## α-cristobalite SiO$_{2}$(101) at a single-silanol coverage of 4.9 groups/nm², etch step (*O)3Sn(OH) + HF(g) → (*O)3SnF + H2O(g) (HF replacing OH; Sn in place of the reacting Si atom), 1.63 nm² cell
RPBE//r2SCAN+rVV10 results
remark: not checked against measurements; a lower adsorbed state, with the proton already passed, may exist
reactant adsorption energy (negative if bound): -0.37 eV

## otherwise H-terminated Si(001)-(2×1) with rebonded SB steps, reaction AsH3(g) → AsH2* + H* (dissociative adsorption) at the two atoms of the upper terrace's last dimer (bare Si and bare Si), 4.73 nm² cell
HSE06-D3(BJ)//r2SCAN+rVV10 with a ωB97M-V cluster correction results
remark: not checked against measurements
adsorption energy before reaction (negative if bound): -0.73 eV
reaction energy ΔE, separated reactants → product: -2.61 eV

## Si(001)-(2×1):H, reaction SnH4(g) + H* → SnH3* + H2(g) (exchange with a surface group; the two bonds swap partners) at a surface Ge atom next to Ge, 2.36 nm² cell
ωB97M-V//r2SCAN+rVV10 results
remark: not checked against measurements
adsorption energy before reaction (negative if bound): -0.31 eV
ΔE$_{rxn}$ from the separated reactants to the separated products: -0.61 eV
reaction energy excluding product desorption (separated reactants to adsorbed products): -0.70 eV
energy of desorption of the gaseous product: 0.09 eV

## a-Si$_{3}$N$_{4}$ with 4.3 NH$_{2}$/nm² and 4.3 NH/nm², etch step (*N)2SiF2 + H2O(g) → (*N)SiF2(OH) + *NH (H2O breaking the Si-N back bond; once the site has reacted with 1 HF; the site also has a dative bond to *NH), at the Si that starts bonded to F at 1.64, F at 1.68, N at 1.86, N at 1.96 and N at 1.97 Å, whose 1.96 Å bond breaks, 1.16 nm² cell
r2SCAN+rVV10 results
remark: not checked against measurements; one patch of a glass that a learned potential made; one site of one small amorphous model; the surface is metastable, as it has a lower form
reactant adsorption energy (negative if bound): -0.75 eV

## otherwise H-covered Ge(001) with a (2×1) reconstruction, reaction AsH3(g) → AsH2* + H* (dissociative adsorption) at the two atoms of one dimer (bare Ge and bare Ge), 2.56 nm² cell
RPBE//r2SCAN+rVV10 results
remark: not checked against measurements
adsorption energy before reaction (negative if bound): -0.22 eV
reaction energy ΔE, separated reactants → product: -1.18 eV

## otherwise hydrogen-covered (0001) face of 4H-SiC with bilayer steps, reaction N2(g) → N2* (addition to dangling bonds; one N atom bonds to each site) at an atom of a step's edge and a top atom bonded to it (bare C and bare Si), 2.62 nm² cell
RPBE//r2SCAN+rVV10 results
remark: not checked against measurements
adsorption energy before reaction (negative if bound): 0.12 eV
reaction energy ΔE, separated reactants → product: 1.31 eV

## bare monoclinic HfO2(001), etch step *HfBr + HBr(g) → *HfBr-Br + H (on 1 O) (HBr splitting its H-Br bond; once the site has reacted with 1 HBr), 1.06 nm² cell
r2SCAN+rVV10 results
remark: not checked against measurements; the surface is metastable, as it has a lower form
adsorption energy before reaction (negative if bound): -0.54 eV
ΔE$_{rxn}$ (separated reactants → product): -1.23 eV

## Cl-covered Si0.75Ge0.25(001)-2×1, strained to the lattice of Si (−1.0%), reaction H2(g) + Cl* → H* + HCl(g) (exchange with a surface group; the two bonds swap partners) at a surface Si atom, 2.36 nm² cell
RPBE//r2SCAN+rVV10 results
remark: not checked against measurements; one random arrangement of the alloy
adsorption energy before reaction (negative if bound): 0.01 eV
ΔE$_{rxn}$ from the separated reactants to the separated products: 0.49 eV
reaction energy excluding product desorption (separated reactants to adsorbed products): 0.51 eV
energy of desorption of the gaseous product: -0.02 eV